Calculated properties

Task: estimate the r2SCAN meta-GGA result for a crystalline TaC electrode on a-HfO₂, interfacial oxygen 7 nm⁻² (remark: a learned potential made the glass; this method failed its lab check).
Answer: effective work function (EWF) 4.038 eV

Task: estimate the r2SCAN meta-GGA result for a crystalline NbW electrode on a-ZrO₂, interfacial oxygen 4.5 nm⁻² (remark: a learned potential made the glass; this method failed its lab check).
Answer: effective work function (EWF) 3.973 eV

Task: estimate the r2SCAN meta-GGA result for a crystalline W₃Al electrode on a-HfSiO₄ (remark: a learned potential made the glass; this method failed its lab check).
Answer: effective work function (EWF) 4.448 eV

Q: What does r2SCAN meta-GGA give for a TaZr electrode on a-Al₂O₃ (remark: a learned potential made the glass; this method failed a lab check: effective work function on HfO₂)?
A: The effective work function (EWF) is 3.696 eV.

Q: What does r2SCAN meta-GGA give for a crystalline AuIr electrode on a-HfO₂ (remark: a learned potential made the glass; this method failed its lab check)?
A: The effective work function (EWF) is 5.006 eV.

Q: What does r2SCAN meta-GGA give for largely disordered CdNi on amorphous Al2O3 with 2 O/nm² between them (remark: a learned potential made the glass; this method failed its lab check)?
A: The effective work function (EWF) is 4.509 eV.

Task: estimate the r2SCAN meta-GGA result for a Zr₃Ir electrode on a-Al₂O₃ (remark: a learned potential made the glass; this method failed a lab check: effective work function on HfO₂).
Answer: effective work function (EWF) 3.600 eV

Q: What does r2SCAN meta-GGA give for largely disordered CdIr on amorphous Al2O3 with 4.5 O/nm² between them (remark: a learned potential made the glass; this method failed its lab check)?
A: The effective work function (EWF) is 5.133 eV.

Task: estimate the r2SCAN meta-GGA result for a crystalline V₃WN₄ electrode on a-HfO₂, interfacial oxygen 2 nm⁻² (remark: a learned potential made the glass; this method failed its lab check).
Answer: effective work function (EWF) 4.496 eV

Q: What does r2SCAN meta-GGA give for a crystalline Os₃Nb electrode on a-Al₂O₃, interfacial oxygen 2 nm⁻² (remark: a learned potential made the glass; this method failed its lab check)?
A: The effective work function (EWF) is 4.837 eV.

Task: estimate the r2SCAN meta-GGA result for a largely disordered Hf₃Ba electrode on a-ZrO₂, interfacial oxygen 7 nm⁻² (remark: a learned potential made the glass; this method failed its lab check).
Answer: effective work function (EWF) 3.676 eV

Task: estimate the r2SCAN meta-GGA result for an Al₃Pd electrode on a-HfO₂ (remark: a learned potential made the glass; this method failed a lab check: effective work function on HfO₂).
Answer: effective work function (EWF) 3.471 eV

Q: What does r2SCAN meta-GGA give for a GaTi electrode on a-SiO₂ (remark: a learned potential made the glass)?
A: The effective work function (EWF) is 4.192 eV, the work function Φ of the detached electrode is 4.103 eV and the ideal work of separation with unrelaxed surfaces is 0.791 J m⁻².

Task: estimate the r2SCAN meta-GGA result for OsRu on amorphous Al2O3 (remark: a learned potential made the glass; this method failed a lab check: effective work function on HfO₂).
Answer: effective work function (EWF) 4.627 eV

Task: estimate the r2SCAN meta-GGA result for an AgCd electrode on a-Al₂O₃ (remark: a learned potential made the glass; this method failed a lab check: effective work function on HfO₂).
Answer: effective work function (EWF) 4.033 eV

Q: What does r2SCAN meta-GGA give for a Cd₃Co electrode on a-ZrO₂ (remark: a learned potential made the glass; this method failed a lab check: effective work function on HfO₂)?
A: The effective work function (EWF) is 3.898 eV.

Task: estimate the r2SCAN meta-GGA result for crystalline Ti3HfC4 on amorphous HfO2 with 4.5 O/nm² between them (remark: a learned potential made the glass; this method failed its lab check).
Answer: effective work function (EWF) 3.587 eV

Q: What does r2SCAN meta-GGA give for a largely disordered Cd electrode on a-ZrO₂, interfacial oxygen 2 nm⁻² (remark: a learned potential made the glass; this method failed its lab check)?
A: The effective work function (EWF) is 4.428 eV.

Q: What does r2SCAN meta-GGA give for a crystalline W electrode on a-ZrO₂ (remark: a learned potential made the glass; this method failed its lab check)?
A: The effective work function (EWF) is 3.968 eV.

Q: What does r2SCAN meta-GGA give for a crystalline WZr electrode on a-HfO₂, interfacial oxygen 7 nm⁻² (remark: a learned potential made the glass; this method failed its lab check)?
A: The effective work function (EWF) is 3.503 eV.

Task: estimate the r2SCAN meta-GGA result for a Ca₃Sr electrode on a-HfO₂ (remark: a learned potential made the glass; this method failed a lab check: effective work function on HfO₂).
Answer: effective work function (EWF) 3.291 eV

Task: estimate the r2SCAN meta-GGA result for a Co₃Rh electrode on a-HfO₂ (remark: a learned potential made the glass; this method failed a lab check: effective work function on HfO₂).
Answer: effective work function (EWF) 4.333 eV

Task: estimate the r2SCAN meta-GGA result for a crystalline MoW electrode on a-Al₂O₃, interfacial oxygen 7 nm⁻² (remark: a learned potential made the glass; this method failed its lab check).
Answer: effective work function (EWF) 4.968 eV

Q: What does r2SCAN meta-GGA give for a crystalline ZrAlC₂ electrode on a-Al₂O₃, interfacial oxygen 7 nm⁻² (remark: a learned potential made the glass; this method failed its lab check)?
A: The effective work function (EWF) is 4.748 eV.

Task: estimate the r2SCAN meta-GGA result for crystalline Ir3Zn on amorphous HfO2 with 4.5 O/nm² between them (remark: a learned potential made the glass; this method failed its lab check).
Answer: effective work function (EWF) 5.492 eV

Task: estimate the r2SCAN meta-GGA result for crystalline MoZn on amorphous HfO2 with 4.5 O/nm² between them (remark: a learned potential made the glass; this method failed its lab check).
Answer: effective work function (EWF) 4.824 eV

Q: What does r2SCAN meta-GGA give for W3Rh on amorphous HfO2 (remark: a learned potential made the glass; this method failed a lab check: effective work function on HfO₂)?
A: The effective work function (EWF) is 3.929 eV.

Q: What does r2SCAN meta-GGA give for a crystalline Ta₃ZrC₄ electrode on a-HfO₂, interfacial oxygen 7 nm⁻² (remark: a learned potential made the glass; this method failed its lab check)?
A: The effective work function (EWF) is 3.823 eV.

Q: What does r2SCAN meta-GGA give for an AlSb electrode on a-ZrO₂ (remark: a learned potential made the glass; this method failed a lab check: effective work function on HfO₂)?
A: The effective work function (EWF) is 3.704 eV.

Q: What does r2SCAN meta-GGA give for a Ta₃Pt electrode on a-SiO₂ (remark: a learned potential made the glass)?
A: The effective work function (EWF) is 4.293 eV and the work function Φ of the detached electrode is 4.224 eV.

Q: What does r2SCAN meta-GGA give for largely disordered Ca on amorphous ZrO2 with 2 O/nm² between them (remark: a learned potential made the glass; this method failed its lab check)?
A: The effective work function (EWF) is 3.408 eV.

Q: What does r2SCAN meta-GGA give for a MgZr electrode on a-SiO₂ (remark: a learned potential made the glass)?
A: The effective work function (EWF) is 3.221 eV and the work function Φ of the detached electrode is 3.315 eV.